DFT results

crystal; space group; functional; remark; E_form [eV/atom]; experimental value
Bi2GeS2Te2; No. 119; PET-MAD-S 1.6 (machine-learned potential); -; -0.10; -
Al3AsIn3Sb5; No. 25; MACE-MPA-0+D3(BJ) (machine-learned potential); -; -0.09; -
SiC (silicon carbide); No. 8; r2SCAN; doubtful: it includes the strain energy of another functional's geometry; 0.47; SiC (phase not stated): formation enthalpy -65.3 kJ/mol, or -0.338 eV/atom (298 K)
Co3Fe2Ni3; No. 166; PBEsol; -; 0.08; -
FeGe2Li2O6; No. 43; PBE+U; -; -2.14; -
Ba4GaO8Ta; No. 12; PBEsol; doubtful: it includes the strain energy of another functional's geometry; -2.80; -
TiNbW2Co8; P3m1; PET-OMat-S (machine-learned potential); -; -0.10; -
antiperovskite CTlY3; -; LDA; -; -0.59; -